Computed values

## loss of the allyl radical from gaseous Sn(C3H5)
B2GP-PLYP-D3(BJ)//ωB97X-D3(BJ) results
remark: not checked against measurements; an atom's spin-orbit lowering may be too small
D_0: 2.10 eV

## porous organosilicate glass (SiCOH) with two methyl groups to three Si (modelled as Si27C18O45H54), reaction Si-CH3 + H2 → Si-H + CH4 of one molecule with one Si-CH3 bond, at one 1.84 Å bond picked as typical, with the attacked Si bonded to 3 O and 1 C, and the leaving C to 3 H and 1 Si at angles of 111°, 111° and 111° to the bond
transition-state theory on r²SCAN+rVV10 results
remark: not checked against measurements; the glass is a bond-switching model; other bonds change too; may be several orders of magnitude too high; no tunnelling or back reaction
common logarithm of the rate constant in s⁻¹ at T = 25 °C, given a molecule neighboring the bond: -42.3
log10 per-bond rate (s⁻¹, equilibrated with 1 bar of gas, 25 °C): -45.5

## rupture of the Si–O linkage of Si(OH)2F-OSiH3 (a molecular model of SiO2) in water on attack by HO2⁻ (whose O–O linkage stays intact), 3 additional explicit water molecules, 1 M etchant, associative mechanism
ωB97M-V/SMD//B3LYP-D4 results
remark: this method missed its lab check
electronic complexation energy (reactant complex minus separated reactants): -91.0 kJ mol⁻¹
electronic energy of TS1 (Si–O bond formation) relative to the isolated reactants: -70.1 kJ mol⁻¹
electronic energy of the intermediate adduct with respect to the isolated reactants: -97.4 kJ mol⁻¹
relative electronic energy of TS2 (Si-O scission, separated reactants as zero): -31.2 kJ mol⁻¹
relative electronic energy of the product complex (separated reactants set to zero): -61.8 kJ mol⁻¹

## splitting of chemisorbed CH3N into adsorbed CH3 and a nitrogen adatom on Al-terminated Al3Ti(110)
harmonic transition-state theory on optB88-vdW//rev-vdW-DF2 results
remark: the same calculation in rev-vdW-DF2 missed its lab check on barriers
decadic logarithm of the forward rate coefficient in s⁻¹ at 200 °C: -4.6
decadic logarithm of the forward rate coefficient in s⁻¹ at 300 °C: -1.4
decadic logarithm of the forward rate coefficient in s⁻¹ at 400 °C: 0.9
log10 k_b (s⁻¹ per site, unit coverages) at 300 °C: -2.9

## gaseous ZnCl(NEtMe), name: chloro(ethylmethylamido)zinc
binary-encounter-Bethe (BEB) theory on Hartree-Fock orbitals with an ωB97M-V threshold results
remark: not checked against measurements
total electron-impact ionization cross section at 8 eV: 0.00216 Å²
total electron-impact ionization cross section at 10 eV: 0.373 Å²
total electron-impact ionization cross section at 12 eV: 0.725 Å²
total electron-impact ionization cross section at 15 eV: 2.21 Å²
total electron-impact ionization cross section at 20 eV: 5.56 Å²
total electron-impact ionization cross section at 30 eV: 10.5 Å²

## gas-phase dissociative ionization e⁻ + RhCp(py) → RhCp + pyridine⁺ + 2 e⁻, py: pyridine
PBE0-D3(BJ)//ωB97X-D3(BJ) results
remark: not checked against measurements
thermodynamic threshold (T = 0 K): 10.98 eV

## InGaZnO4 [P2/m], N on O's site next to N on O's site, Ga and Zn ordered in rows, charge +3, spin 1/2, on the O site with 2 Ga and 2 Zn at a mean 1.99 Å and the O site with 1 Ga and 3 In at a mean 2.15 Å, about Cs symmetry, nucleus: O with 2 Ga at 1.83 to 1.89 Å and 2 Zn at 2.12 to 2.13 Å, 4.02 Å from the atom with the most spin
HSE06 results
¹⁷O principal hyperfine coupling constant (smallest in magnitude): -1.54 MHz
principal component of A(¹⁷O) with the second-largest magnitude: -1.60 MHz
oxygen-17 hyperfine interaction tensor eigenvalue farthest from zero: -10.2 MHz
A_iso^core(¹⁷O): 2.27 MHz

## monoclinic (P21/c) ZrO2 with Sc on 6.25% of the cation sites and Mo on 3.12% of the cation sites, stress-free, one quasi-random Zr29Sc2MoO64 cell
r2SCAN results
direction-averaged clamped-strain static permittivity: 20.7
lowest eigenvalue of the clamped static dielectric tensor: 16.7
middle principal static relative permittivity at fixed strain: 21.6
maximum principal static dielectric constant, strain-clamped: 23.7